First-principles data

HSE gives tetragonal Pd5ZnSe (space group P4/mmm) a mean density of states in a window of roughly ±0.2 eV centred on EF of 0.194 states/eV per atom.

r²SCAN gives orthorhombic Ta2HfC3 (space group Immm) (cell parameters taken from Ta2TiC3) a mean density of states in a window of roughly ±0.2 eV centred on EF of 0.248 states/eV per atom, a Drude ħω_p (rms average over x, y and z) of 7.113 eV and a mean ρ0 × λ over crystal directions of 9.069 10⁻¹⁶ Ω m².

rev-vdW-DF2 gives tetragonal LaRh2Si2N (space group I4/mmm) (biaxial ε∥ = +1.5%, (100) plane) a mean density of states in a window of roughly ±0.2 eV centred on EF of 0.387 states/eV per atom.

AM05 predicts that tetragonal BaSb2O6 (barium metaantimonate) (space group P4/mmm) has a mean density of states in a window of roughly ±0.2 eV centred on EF of 0.241 states/eV per atom.

GGA-PBEsol predicts that tetragonal Pt4GaSn (space group P4/mmm) (remark: doubtful) has a mean density of states in a window of roughly ±0.2 eV centred on EF of 0.351 states/eV per atom.

GGA-PBEsol gives Sr2Cu (space group I4/mcm) (on the lattice of Sr2Au) a mean density of states in a window of roughly ±0.2 eV centred on EF of 0.849 states/eV per atom, a Drude ħω_p (rms average over x, y and z) of 3.400 eV, a Drude ħω_p (ab-plane component) of 3.352 eV, a Drude ħω_p (c-axis component) of 3.496 eV, a mean ρ0 × λ over crystal directions of 18.88 10⁻¹⁶ Ω m² and a resistivity–mean free path product in the basal plane of 19.49 10⁻¹⁶ Ω m².

SCAN+rVV10 predicts that cubic Ba2CdIn (space group Fm-3m) (cell parameters taken from Ba2ZnIn) has a mean density of states in a window of roughly ±0.2 eV centred on EF of 0.730 states/eV per atom and a mean Fermi velocity ⟨vF⟩ of 4.973 10⁵ m/s.

rVV10 predicts that Ca2Ga2In (space group Immm) has a mean density of states in a window of roughly ±0.2 eV centred on EF of 0.636 states/eV per atom.

GGA-PBEsol predicts that trigonal HgPbSnSe3 (space group P3m1) has a mean density of states in a window of roughly ±0.2 eV centred on EF of 0.158 states/eV per atom.

OFR2 gives tetragonal WMoSn (space group I4/mmm) (P = 1.5 GPa) a mean density of states in a window of roughly ±0.2 eV centred on EF of 0.313 states/eV per atom.

LDA gives orthorhombic TiRuW2N4 (space group Pmm2) (cell parameters taken from TiNbW2N4) a mean density of states in a window of roughly ±0.2 eV centred on EF of 0.522 states/eV per atom.

rMS-RPBEl gives TiNbNi2Zn2 (space group P-3m1) (+1% uniaxial strain along [1-100]) a mean density of states in a window of roughly ±0.2 eV centred on EF of 0.433 states/eV per atom.

HSE gives rhombohedral Au2Ag3 (space group R-3m) a mean density of states in a window of roughly ±0.2 eV centred on EF of 0.232 states/eV per atom.

WC gives hexagonal Zr4N2TeSe (space group P-6m2) a mean density of states in a window of roughly ±0.2 eV centred on EF of 0.402 states/eV per atom.

LDA predicts that tetragonal LaFe2C2 (space group I4/mmm) (biaxial ε∥ = +4.5%, (001) plane) has a mean density of states in a window of roughly ±0.2 eV centred on EF of 0.536 states/eV per atom, an E(ε) − E(0) of 51.06 meV/atom and an average in-plane stress (tensile positive) of 16.02 GPa.

r²SCAN predicts that CaAl2Ge2 (space group P-3m1) has a mean density of states in a window of roughly ±0.2 eV centred on EF of 0.062 states/eV per atom.

LDA gives tetragonal TaRhCoZn (space group I-4m2) (P = 10 GPa) a mean density of states in a window of roughly ±0.2 eV centred on EF of 0.355 states/eV per atom and a mean Fermi velocity ⟨vF⟩ of 5.266 10⁵ m/s.

HSE predicts that cubic MgPdTe (space group F-43m) has a mean density of states in a window of roughly ±0.2 eV centred on EF of 0.026 states/eV per atom.

HSE gives orthorhombic Ta3NbRh4In2 (space group Amm2) (biaxial ε∥ = -0.8%, (010) plane) a mean density of states in a window of roughly ±0.2 eV centred on EF of 0.415 states/eV per atom, an E(ε) − E(0) of 1.996 meV/atom and an average in-plane stress (tensile positive) of -2.438 GPa.

GGA-PBEsol gives tetragonal Sr2Ir2AlSi (space group P4mm) (biaxial ε∥ = -1.5%, (001) plane) a mean density of states in a window of roughly ±0.2 eV centred on EF of 0.529 states/eV per atom, an E(ε) − E(0) of 6.287 meV/atom and an average in-plane stress (tensile positive) of -2.886 GPa.

rMGGAC gives tetragonal CaCd2As2 (space group I4/mmm) (cell parameters taken from CaAg2As2) a mean density of states in a window of roughly ±0.2 eV centred on EF of 0.214 states/eV per atom.

r²SCAN gives tetragonal FeCd2Ag (space group P4/mmm) a mean density of states in a window of roughly ±0.2 eV centred on EF of 0.483 states/eV per atom, a mean Fermi velocity ⟨vF⟩ of 6.084 10⁵ m/s, a DOS spin polarization near EF of -40.72 %, a G_VRH of 18.34 GPa, a VRH-averaged elastic modulus E of 51.62 GPa and a c11 of 164.6 GPa.

r²SCAN gives TiTaRe2 (space group Pmmm) a mean density of states in a window of roughly ±0.2 eV centred on EF of 0.486 states/eV per atom, a mean Fermi velocity ⟨vF⟩ of 6.065 10⁵ m/s, a Drude ħω_p (rms average over x, y and z) of 6.262 eV and a mean ρ0 × λ over crystal directions of 10.01 10⁻¹⁶ Ω m².

r2SCAN+D3(BJ)+SOC gives rhombohedral InGa3AsSb3 (space group R3m) (biaxial ε∥ = -4.5%, (0001) plane) a mean density of states in a window of roughly ±0.2 eV centred on EF of 0.050 states/eV per atom.